Calculated properties

Calculations on Ba4H6O in P42/nmc with r²SCAN yield a formation energy of -1.0 eV per atom.